DFT results

Formula	Space group	System	Method	Remark	Result
Al4GaB3P8	Cm	neutral aluminum vacancy (site 3 of 3), 32-atom supercell	HSE06	doubtful: the cell, or its vacuum, may be too small for this result	calculated largest spacing between adjacent energy levels near the Fermi level 0.581 eV; calculated energy gap between occupied and unoccupied states 0.299 eV; net magnetic moment of the simulation cell (spin only) 0.999 μB; largest on-site spin moment 0.310 μB
CaAgZnSi2	I-4m2	Cd substituting for Ag, 1 in 5	LDA	doubtful: it includes the strain energy of another functional's geometry	substitution energy E_sub 0.61 eV
VSr2N3(001) surface	C2/c	18.3 Å slab	LDA	-	CBM depth below vacuum 2.66 eV
TiIrCoAl	F-43m	-	r2SCAN	-	density of states N(E) averaged over approximately E_F ± 0.4 eV 0.295 states/eV per atom; spin polarization near E_F 96.39 %; largest on-site spin moment 1.286 μB